Calculated properties

Compound; Space group; System; Functional; Remark; Result
rhombohedral TaS2; R-3m; point defect Zn_Ta, 12.5% Zn doping; r2SCAN+D3(BJ); doubtful; DOS near E_F (about ±0.4 eV) 0.353 states/eV per atom
cubic TiW3(110) slab; Fm-3m; thickness t = 4.4 Å; r2SCAN meta-GGA; -; DOS near E_F (about ±0.2 eV) 1.063 states/eV per atom
Rh2Au3Zn4; P-3m1; (10-10) surface, 11.1 Å film; DFT (PBEsol); -; work function φ 4.78 eV
double perovskite Y2CoMnO6; -; -; HSE12s; -; calculated bandgap 2.94 eV
tetragonal V3W2Al; P4/mmm; -; r2SCAN meta-GGA; -; "unit cell dimension a 3.124 Å; c-axis length 8.860 Å"
tetragonal Ni4Cu5; I4/mmm; -; PBEsol+DMFT; -; "largest persistent d-electron local moment in the paramagnet 0.241 Bohr magnetons; largest unscreened (instantaneous) d-shell local moment 0.996 Bohr magnetons"
tetragonal Ti5NiGa4; P4/mmm; -; HISS; -; DOS near E_F (about ±0.2 eV) 0.535 states/eV per atom
tetragonal RhNiAl2; P4/mmm; -; DFT (PBEsol); -; heat of formation -0.83 eV atom⁻¹
monoclinic Ag3Te; C2/m; point defect Te_i^{×}, 32-atom host supercell; HSE06 hybrid DFT; -; DOS near E_F (about ±0.4 eV) 0.212 states/eV per atom
tetragonal Cu5Ag4; I4/mmm; -; EAM (force field); -; "second-order elastic constant C44 50.62 GPa; highest Γ-point phonon frequency of the simulation cell 195.6 cm^-1; ν_H 0.376; speed of sound (longitudinal, polycrystalline) 4.069 km/s; speed of sound (shear waves, polycrystal) 1.817 km/s; θ_D from elastic constants 249.4 K"
MgRh2Zn3; P21/m; (010) surface, 6.0 Å film; PBEsol+DMFT; -; "largest persistent d-electron local moment in the paramagnet 0.049 Bohr magnetons; largest unscreened (instantaneous) d-shell local moment 1.018 Bohr magnetons; quasiparticle mass enhancement 1.079"
rhombohedral V4Mo(0001) slab; R-3m; thickness t = 13.0 Å; r2SCAN-L; -; calculated bandgap 0.00 eV